Simulation summary

r²SCAN run on rhombohedral Sc2MgZn16 [R3m, No. 160] finished: avg. Bader charge (Sc) = 1.52 e, avg. Bader charge (Mg) = 1.54 e, avg. Bader charge (Zn) = -0.29 e
r2SCAN+rVV10 run on Ba3Sn2P4 [P21/c] finished: avg. Bader charge (Ba) = 1.38 e, avg. Bader charge (Sn) = 0.67 e, avg. Bader charge (P) = -1.37 e
r2SCAN+rVV10 run on hexagonal SrPtSb [P-6m2, No. 187] finished: Fermi-level density of states = 0.58 per eV per atom
r²SCAN run on orthorhombic YHfGe4 [Amm2, No. 38] finished: Fermi-level density of states = 0.25 per eV per atom
r²SCAN run on cubic RhPd3 [Pm-3m, No. 221] finished: magnetization M = 0.62 μ_B/atom
r2SCAN+rVV10 run on hexagonal Tb6FeBi2 [P-62m, No. 189] finished: Tb 5d projected DOS at the Fermi level (states/eV per Tb atom) = 0.71, Fe 3d projected DOS at the Fermi level (states/eV per Fe atom) = 0.38, Bi 6s projected DOS at the Fermi level (states/eV per Bi atom) = 0.008, Bi 6p projected DOS at the Fermi level (states/eV per Bi atom) = 0.091
r2SCAN shifted to the HSE06 gap run on triclinic CuGe12Si16P3 [P1, No. 1] finished: n(589 nm) at 23° from the a axis = 4.32, 589 nm refractive index for polarization 38° off the c-axis = 4.47, index of refraction at 589 nm along a principal axis tilted 51° from b = 4.48
r²SCAN run on tetragonal Nb2CuGa [P4/mmm, No. 123] finished: ε2^inter(0.5 eV) = 63, ε2^inter(0.75 eV) = 45, ε2^inter(1 eV) = 27, ε2^inter(1.25 eV) = 22, ε2^inter(1.5 eV) = 20, ε2^inter(2 eV) = 19